Calculated properties

formula & space group & case & functional & Wulff-averaged surface energy [J m⁻²] & percentage of total facet area from the dominant form in the equilibrium morphology [%] & flatness of the equilibrium crystal habit & Wulff shape elongation & sphericity Ψ of the equilibrium particle shape & E$_{f}$ of a 5 nm nanoparticle [eV per atom] \\
\hline
aluminum nitride & Pbam & - & r2SCAN & 2.37 & 19 & 1.04 & 1.17 & 0.93 & -1.401 \\
Y$_{4}$Te$_{4}$I & I4/m & face: (0 0 1) & r2SCAN & 0.37 & 32 & 1 & 1.2 & 0.86 & -1.465 \\